crystal; case; theory; remark; result
m-HfO2; C_i center, charge +2, atom: Hf with 7 O at 2.02 to 2.25 Å and 1 C at 2.62 Å, 2.6 Å from the defect; HSE06 ΔSCF on r2SCAN geometries; "such values missed their lab check, which had only other elements; the frozen core may make Hf's shifts 10 to 20% too large"; binding-energy shift of the Hf 4f photoemission peak from its position in the defect-free material 0.83 eV
monoclinic HfO2(010) between TiN(001) electrodes with 3.7 more O per nm²; "Hf atom (bonded to 5 O at 1.94 to 2.14 Å; 2.0 Å from the defect's centre; 3.2 Å into the monoclinic HfO2(010) from the electrode's outer plane) at an O vacancy (2.0 Å into the monoclinic HfO2(010) from the electrode's outer plane) in a stack"; r2SCAN ΔSCF; "atoms' shifts narrowly missed their lab check; one small model of the interface; includes a wider rearrangement of the stack; atoms move off their sites; the defect has rebonded away from its first site; without the defect, a final state screened by an electron from the metal, up to 1 eV under the poorly screened one; the frozen core made Hf's shifts 21% too large in test molecules"; XPS binding-energy shift of Hf 4f from the same atom's defect-free value -0.23 eV